DFT results

crystal; system; functional; remark; result
a-InGaZnO₄ (cooling rate 3 K/ps); "O atom (neighbours Ga at 1.77 Å (which has 3 O), Zn at 1.96 Å (4 O), In at 2.19 Å (5 O); 3.48 Å from the defect) at an O vacancy (charge +2; the missing O was bonded to 1 Ga and 2 Zn; nearest metals Zn at 2.2 Å, Ga at 2.7 Å, Zn at 2.8 Å, Zn at 3.0 Å and Ga at 3.5 Å), broadening width 1 eV, energies corrected to reproduce the experimental peak in ZnO"; LAK with a full core hole on r²SCAN geometries; "such values missed their lab check; a learned potential made the glass; includes a lasting rearrangement of the glass"; "X-ray absorption onset E_onset at the O K edge (0.25 Mb criterion) 531.39 eV; centre of gravity of the oxygen K-edge X-ray absorption spectrum over 528–548 eV 538.51 eV; O K-edge XANES peak energy (peak 1 of 5) 532.8 eV; absorption peak position E_peak at the O K edge (peak 2 of 5) 535.1 eV; O K-edge XAS peak energy E_peak (3rd of 5) 537.2 eV; location of the 4th of 5 maxima in the O K-edge absorption cross-section 538.8 eV"
amorphous indium-zinc oxide (5:1 In:Zn); "O atom (neighbours In at 1.99 Å (which has 4 O), In at 2.15 Å (5 O), In at 2.21 Å (5 O); 1.94 Å from the defect) at an O vacancy (charge +2; the missing O was bonded to 3 In; nearest metals In at 1.9 Å, In at 2.0 Å, In at 2.2 Å, In at 3.7 Å and In at 3.9 Å), broadening width 1 eV, energies corrected to reproduce the experimental peak in ZnO"; r²SCAN with half a core hole; "such values missed their lab check; a learned potential made the glass"; "X-ray absorption onset E_onset at the O K edge (0.25 Mb criterion) 530.50 eV; centre of gravity of the oxygen K-edge X-ray absorption spectrum over 528–548 eV 537.92 eV; O K-edge XANES peak energy (peak 1 of 3) 532.7 eV; absorption peak position E_peak at the O K edge (peak 2 of 3) 536.1 eV; O K-edge XAS peak energy E_peak (3rd of 3) 540.0 eV"
amorphous oxide with a metal composition of In:Ga:Zn = 2:1:2; O atom (neighbours Ga at 1.87 Å (which has 4 O), In at 2.06 Å (4 O), In at 2.09 Å (5 O)), quenched structure 7, no defects, broadening of 1 eV, energy axis shifted so the ZnO peak matches experiment; r²SCAN with a full core hole; "such values missed their lab check; a learned potential made the glass"; "X-ray absorption onset E_onset at the O K edge (0.25 Mb criterion) 531.77 eV; centre of gravity of the oxygen K-edge X-ray absorption spectrum over 528–548 eV 538.47 eV; O K-edge XANES peak energy (peak 1 of 3) 533.2 eV; absorption peak position E_peak at the O K edge (peak 2 of 3) 534.7 eV; O K-edge XAS peak energy E_peak (3rd of 3) 539.1 eV"
amorphous In-Zn oxide (In:Zn = 2:1); O atom (neighbours Zn at 1.96 Å (which has 4 O), Zn at 2.00 Å (5 O), In at 2.14 Å (4 O), In at 2.42 Å (6 O)), defect-free, quenched sample 7, 1 eV broadening, energy scale calibrated to ZnO's measured peak; r²SCAN with a full core hole; "such values missed their lab check; a learned potential made the glass"; "X-ray absorption onset E_onset at the O K edge (0.25 Mb criterion) 531.49 eV; centre of gravity of the oxygen K-edge X-ray absorption spectrum over 528–548 eV 538.22 eV; O K-edge XANES peak energy (peak 1 of 2) 534.0 eV; absorption peak position E_peak at the O K edge (peak 2 of 2) 540.3 eV"
amorphous oxide with a metal composition of In:Ga:Zn = 2:1:3; "O atom (of a hydroxyl; neighbours Zn at 2.01 Å (which has 4 O), Ga at 2.19 Å (5 O), In at 2.21 Å (6 O); H at 0.980 Å; 0.98 Å from the defect) at interstitial H (charge +1; as a hydroxyl; nearest metals Zn at 2.3 Å, In at 2.3 Å, Zn at 2.4 Å, Ga at 2.7 Å and Zn at 3.0 Å), broadening width 1 eV, energies corrected to reproduce the experimental peak in ZnO"; r²SCAN with a full core hole; "such values missed their lab check; a learned potential made the glass"; "X-ray absorption onset E_onset at the O K edge (0.25 Mb criterion) 533.31 eV; centre of gravity of the oxygen K-edge X-ray absorption spectrum over 528–548 eV 539.58 eV; O K-edge XANES peak energy (peak 1 of 3) 536.2 eV; absorption peak position E_peak at the O K edge (peak 2 of 3) 540.2 eV; O K-edge XAS peak energy E_peak (3rd of 3) 545.0 eV"
amorphous oxide with a metal composition of In:Ga:Zn = 5:1:6; O atom (of those within 4 Å) whose 1s level changes most at an O vacancy (charge 0); LAK with a full core hole on r²SCAN geometries; "such values missed their lab check; a learned potential made the glass; some sites may ionize in a larger cell; some sites include a lasting rearrangement of the glass"; "26-site average of the O K-shell photoabsorption threshold E_th (0.25 Mb crossing, 1 eV smearing, calibrated to the experimental ZnO peak position) 531.59 eV; min E_onset of the O K edge (26 sites, σ_abs = 0.25 Mb, broadening 1 eV, aligned to exp. ZnO peak) 530.72 eV; maximum O K-edge absorption onset over 26 sites (cross-section threshold 0.25 Mb, 1 eV broadening, calibrated to the measured ZnO peak) 532.51 eV; site-to-site variation in the oxygen K-edge onset (1σ, 26 sites) 0.52 eV; onset energy of oxygen K-shell absorption (0.25 Mb crossing, 1 eV spectral broadening, calibrated with the measured ZnO peak, average of the 3 atoms with bonds to 1 Ga and 3 Zn) 532.30 eV; O K-edge XAS onset energy averaged over the 3 sites coordinated by 2 In, 1 Ga and 1 Zn (at a cross section of 0.25 Mb, broadened by 1 eV, aligned to the experimental ZnO peak) 531.45 eV"
Ga₂O₃ with an amorphous structure; "O atom (neighbours Ga at 1.77 Å (which has 4 O), Ga at 1.78 Å (4 O); 1.89 Å from the defect) at an O vacancy (charge +2; the missing O was bonded to 3 Ga; nearest metals Ga at 2.4 Å, Ga at 2.7 Å, Ga at 2.8 Å, Ga at 3.0 Å and Ga at 3.0 Å), broadening width 1 eV, energies corrected to reproduce the experimental peak in ZnO"; r²SCAN with half a core hole; "such values missed their lab check; a learned potential made the glass"; "X-ray absorption onset E_onset at the O K edge (0.25 Mb criterion) 531.27 eV; centre of gravity of the oxygen K-edge X-ray absorption spectrum over 528–548 eV 539.14 eV; O K-edge XANES peak energy (peak 1 of 5) 533.8 eV; absorption peak position E_peak at the O K edge (peak 2 of 5) 536.2 eV; O K-edge XAS peak energy E_peak (3rd of 5) 538.0 eV; location of the 4th of 5 maxima in the O K-edge absorption cross-section 541.2 eV"
amorphous indium-gallium oxide (1:5 In:Ga); O atom (neighbours Ga at 1.88 Å (which has 5 O), In at 2.01 Å (4 O), In at 2.09 Å (6 O)), quenched structure 7, no defects, broadening of 1 eV, energy axis shifted so the ZnO peak matches experiment; r²SCAN with a full core hole; "such values missed their lab check; a learned potential made the glass"; "X-ray absorption onset E_onset at the O K edge (0.25 Mb criterion) 531.05 eV; centre of gravity of the oxygen K-edge X-ray absorption spectrum over 528–548 eV 538.65 eV; O K-edge XANES peak energy (peak 1 of 5) 531.6 eV; absorption peak position E_peak at the O K edge (peak 2 of 5) 533.5 eV; O K-edge XAS peak energy E_peak (3rd of 5) 535.7 eV; location of the 4th of 5 maxima in the O K-edge absorption cross-section 538.0 eV"
amorphous oxide with a metal composition of In:Ga:Zn = 4:2:3; O atom (neighbours Zn at 1.87 Å (which has 4 O), In at 2.04 Å (5 O), In at 2.12 Å (5 O)), quenched structure 6, no defects, broadening of 1 eV, energy axis shifted so the ZnO peak matches experiment; r²SCAN with a full core hole; "such values missed their lab check; a learned potential made the glass"; "X-ray absorption onset E_onset at the O K edge (0.25 Mb criterion) 531.35 eV; centre of gravity of the oxygen K-edge X-ray absorption spectrum over 528–548 eV 538.73 eV; O K-edge XANES peak energy (peak 1 of 4) 533.0 eV; absorption peak position E_peak at the O K edge (peak 2 of 4) 535.1 eV; O K-edge XAS peak energy E_peak (3rd of 4) 537.4 eV; location of the 4th of 4 maxima in the O K-edge absorption cross-section 545.2 eV"
amorphous In-Ga-Zn oxide (In:Ga:Zn = 3:1:1); "O atom (neighbours In at 2.12 Å (which has 4 O), In at 2.13 Å (4 O), In at 2.28 Å (6 O), In at 2.40 Å (6 O); 2.31 Å from the defect) at an O vacancy (charge +2; the missing O was bonded to 2 In and 2 Zn; nearest metals Zn at 2.1 Å, In at 2.2 Å, In at 2.4 Å, Zn at 3.1 Å and In at 3.8 Å), 1 eV broadening, energy scale calibrated to ZnO's measured peak"; r²SCAN with half a core hole; "such values missed their lab check; a learned potential made the glass"; "X-ray absorption onset E_onset at the O K edge (0.25 Mb criterion) 530.94 eV; centre of gravity of the oxygen K-edge X-ray absorption spectrum over 528–548 eV 537.89 eV; O K-edge XANES peak energy (peak 1 of 3) 533.5 eV; absorption peak position E_peak at the O K edge (peak 2 of 3) 536.6 eV; O K-edge XAS peak energy E_peak (3rd of 3) 538.4 eV"
amorphous gallium-zinc oxide (1:1 Ga:Zn); O atom (neighbours Ga at 1.85 Å (which has 4 O), Zn at 2.03 Å (4 O), Zn at 2.04 Å (4 O), Zn at 2.07 Å (5 O)), quenched structure 8, no defects, broadening of 1 eV, energy axis shifted so the ZnO peak matches experiment; r²SCAN with half a core hole; "such values missed their lab check; a learned potential made the glass"; "X-ray absorption onset E_onset at the O K edge (0.25 Mb criterion) 532.63 eV; centre of gravity of the oxygen K-edge X-ray absorption spectrum over 528–548 eV 538.97 eV; O K-edge XANES peak energy (peak 1 of 2) 535.5 eV; absorption peak position E_peak at the O K edge (peak 2 of 2) 541.9 eV"
amorphous In-Ga oxide (In:Ga = 1:1); O atom (neighbours In at 2.02 Å (which has 5 O), In at 2.08 Å (6 O), In at 2.09 Å (5 O)), defect-free, quenched sample 6, 1 eV broadening, energy scale calibrated to ZnO's measured peak; r²SCAN with half a core hole; "such values missed their lab check; a learned potential made the glass"; "X-ray absorption onset E_onset at the O K edge (0.25 Mb criterion) 531.44 eV; centre of gravity of the oxygen K-edge X-ray absorption spectrum over 528–548 eV 538.43 eV; O K-edge XANES peak energy (peak 1 of 2) 533.5 eV; absorption peak position E_peak at the O K edge (peak 2 of 2) 537.8 eV"
amorphous oxide with a metal composition of In:Ga:Zn = 2:2:1; mean spectrum of 8 random O atoms, quenched structure 7, no defects, broadening of 1 eV, energy axis shifted so the ZnO peak matches experiment; r²SCAN with half a core hole; "such values missed their lab check; a learned potential made the glass"; "X-ray absorption onset E_onset at the O K edge (0.25 Mb criterion) 532.14 eV; centre of gravity of the oxygen K-edge X-ray absorption spectrum over 528–548 eV 538.88 eV; O K-edge XANES peak energy (peak 1 of 2) 534.6 eV; absorption peak position E_peak at the O K edge (peak 2 of 2) 537.6 eV"
amorphous oxide with a metal composition of In:Ga:Zn = 2:1:1; O atom (neighbours Ga at 1.83 Å (which has 4 O), In at 2.19 Å (5 O), In at 2.21 Å (6 O), In at 2.58 Å (6 O)), quenched structure 5, no defects, broadening of 1 eV, energy axis shifted so the ZnO peak matches experiment; r²SCAN with half a core hole; "such values missed their lab check; a learned potential made the glass"; "X-ray absorption onset E_onset at the O K edge (0.25 Mb criterion) 532.06 eV; centre of gravity of the oxygen K-edge X-ray absorption spectrum over 528–548 eV 538.56 eV; O K-edge XANES peak energy (peak 1 of 3) 534.0 eV; absorption peak position E_peak at the O K edge (peak 2 of 3) 538.3 eV; O K-edge XAS peak energy E_peak (3rd of 3) 541.8 eV"
amorphous gallium-zinc oxide (1:5 Ga:Zn); O atom (neighbours Zn at 1.92 Å (which has 4 O), Zn at 1.96 Å (4 O), Zn at 1.96 Å (4 O), Zn at 2.00 Å (4 O)), quenched structure 7, no defects, broadening of 1 eV, energy axis shifted so the ZnO peak matches experiment; LAK with a full core hole on r²SCAN geometries; "such values missed their lab check; a learned potential made the glass"; "X-ray absorption onset E_onset at the O K edge (0.25 Mb criterion) 532.03 eV; centre of gravity of the oxygen K-edge X-ray absorption spectrum over 528–548 eV 538.76 eV; O K-edge XANES peak energy (peak 1 of 4) 534.7 eV; absorption peak position E_peak at the O K edge (peak 2 of 4) 537.8 eV; O K-edge XAS peak energy E_peak (3rd of 4) 542.6 eV; location of the 4th of 4 maxima in the O K-edge absorption cross-section 544.9 eV"
amorphous oxide with a metal composition of In:Ga:Zn = 1:4:1; "O atom (of a hydroxyl; neighbours Ga at 1.83 Å (which has 4 O), Zn at 2.01 Å (5 O); H at 1.008 Å; 1.01 Å from the defect) at interstitial H (charge +1; as a hydroxyl; nearest metals Ga at 2.3 Å, Ga at 2.4 Å, Zn at 2.5 Å, Zn at 2.6 Å and Ga at 3.1 Å), broadening width 1 eV, energies corrected to reproduce the experimental peak in ZnO"; LAK with a full core hole on r²SCAN geometries; "such values missed their lab check; a learned potential made the glass"; "X-ray absorption onset E_onset at the O K edge (0.25 Mb criterion) 534.09 eV; centre of gravity of the oxygen K-edge X-ray absorption spectrum over 528–548 eV 539.78 eV; O K-edge XANES peak energy (peak 1 of 3) 536.6 eV; absorption peak position E_peak at the O K edge (peak 2 of 3) 539.7 eV; O K-edge XAS peak energy E_peak (3rd of 3) 545.3 eV"